Simulation summary

Compound	Space group	Functional	Elastic tensor component C11 [GPa]	Elastic tensor component C12 [GPa]	Elastic tensor component C13 [GPa]	Elastic tensor component C33 [GPa]	Elastic tensor component C44 [GPa]
CsBrI2	R-3m	PET-MAD-S 1.6 (machine-learned potential)	15.57	6.71	-1.95	29.52	1.11